Simulation summary

r2SCAN ΔSCF on r2SCAN+rVV10 geometries gives a C atom (in C7H6O; bonded to H and 2 C; one of 5 alike) of reacted benzaldehyde (turned into C8H9O (with CH3 from the slab, on Si)) on amorphous SiO2 with 2.1 OSiMe3 and 2.1 OH per nm² (coverage 0.69 per nm²) (remark: not checked against measurements; one small patch, and a learned potential made the glass; the surface is metastable, as it has a lower form; other products may be lower) a core-level C 1s binding-energy shift (relative to C bonded to H and 2 C in gaseous benzaldehyde, a mean over 5 such atoms) of -1.48 eV, an initial-state part of the C 1s shift (relative to C bonded to H and 2 C in gaseous benzaldehyde, a mean over 5 such atoms) of -0.79 eV and a final-state (screening) part of the C 1s shift (relative to C bonded to H and 2 C in gaseous benzaldehyde, a mean over 5 such atoms) of -0.69 eV.
HSE06 ΔSCF on r2SCAN+rVV10 geometries gives a C atom (in C2H6N; bonded to 3 H and N; one of 2 alike) of the adsorbed product of the step Hf(NMe2)4 → Hf(NMe2)3* + NMe2* on pristine monoclinic HfO2(-111) (areal coverage of 0.76 per square nanometer) (remark: not checked against measurements; the product may have lower forms) a C 1s binding-energy shift relative to gas-phase Hf(NMe2)4 (C bonded to 3 H and N), averaged over 8 atoms of this kind of -1.07 eV.
r2SCAN ΔSCF on r2SCAN+rVV10 geometries predicts that a C atom (in a molecule with no bond to the surface; bonded to H, 2 C and Ru; one of 4 alike) of intact adsorbed tricarbonyl(1,3-cyclohexadiene)ruthenium on hydroxylated α-Al2O3(0001) (15.3 bridging OH/nm²) (areal coverage of 0.73 per square nanometer) (remark: not checked against measurements) has a core-level C 1s binding-energy shift (relative to C bonded to H, 2 C and Ru in gaseous Ru(chd)(CO)3, a mean over 4 such atoms) of -1.27 eV, an initial-state part of the C 1s shift (relative to C bonded to H, 2 C and Ru in gaseous Ru(chd)(CO)3, a mean over 4 such atoms) of -0.43 eV and a final-state (screening) part of the C 1s shift (relative to C bonded to H, 2 C and Ru in gaseous Ru(chd)(CO)3, a mean over 4 such atoms) of -0.84 eV.